Computed values

1. FeMnO12V4 in C2, neutral missing Fe atom, Fe-rich growth conditions: r²SCAN+U formation energy 2.97 eV
2. NbS2Sn in P63/mmc, neutral missing S atom, S-rich growth conditions: DFT (r2SCAN) formation energy 3.52 eV
3. Ge4Ir in P3121, neutral missing Ir atom, Ir-rich growth conditions: DFT (r2SCAN) formation energy 3.78 eV
4. Pd6Pt3Sn in P21/m, neutral missing Sn atom, Sn-rich growth conditions: DFT (r2SCAN) formation energy 2.22 eV
5. Ba2HfS4 in I4/mmm, neutral Ba vacancy, Ba-rich: r²SCAN+rVV10 formation energy 7.13 eV
6. N6Sc5Y in C2/m, neutral missing N atom, Wyckoff position 4i (0.26, 0, 0.74), N-rich limit: DFT (r2SCAN) formation energy 2.92 eV
7. V2AlC MAX phase in P63/mmc, neutral C vacancy, C-rich: DFT (r2SCAN) formation energy 2.54 eV
8. CaRh2Si2 in I4/mmm, neutral missing Si atom, Si-rich growth conditions: DFT (r2SCAN) formation energy 3.33 eV